DFT results

HfZr2Se6 [P-3m1] by r2SCAN+rVV10 -> distance to the next valence band 0.00 eV
K4Mg2PbSn [Amm2] by r2SCAN -> distance to the next valence band 0.21 eV
C5H2F2N2O3 [P21/c] by r2SCAN+rVV10 -> distance to the next valence band 0.00 eV
Mg2VO3(PO4) [Cm] by r2SCAN -> distance to the next valence band 0.00 eV